crystal, symmetry, method, remark, mixing energy relative to Na2LaBiTe4 and Na2LaBiS4 in the P2/m structure [meV atom⁻¹]
Na2LaBiTe2S2, P2/m, PET-OMat-S (machine-learned potential), doubtful: the cell and its end members may not have kept one structure, 27.59